At the rev-vdW-DF2 level, CH3CCC(CH3)O on Al/Rh-terminated RhAl(110) with 5.9 preadsorbed O atoms/nm² (simulation cell of 1.01 nm² in the surface plane) (remark: this method missed its lab check on clean surfaces; the surface itself rearranges) shows an adsorption energy, with more negative values meaning stronger binding of -3.04 eV and a change in adsorption energy relative to the clean surface (positive = weaker binding) of -0.24 eV.

At the RPBE//rev-vdW-DF2 level, adsorbed CH2CHCHCH2 on Ir(100) (remark: the same calculation in rev-vdW-DF2 missed its lab check) shows an adsorption energy, with more negative values meaning stronger binding of -1.73 eV and a ΔEf [CH4(g)/H2(g) reference] of 3.34 eV.

According to rev-vdW-DF2, Al(CH3)3 on acac-precovered Rh(211) (1.7 acac/nm²) (1.78 nm² cell, acac: acetylacetonate) (remark: this method missed its lab check on clean surfaces; an adsorbed state may be short-lived; it may split as it lands) has an adsorption energy, with more negative values meaning stronger binding of -2.54 eV.

At the ωB97M-V//r²SCAN+rVV10 level, HI adsorbed on bare monoclinic HfO2(-111) (coverage 0.76 per nm², intact) (remark: not checked against measurements; at best metastable, as a reacted form is lower in r2SCAN+rVV10) shows an Ead (negative values indicate attraction to the surface) of -0.58 eV.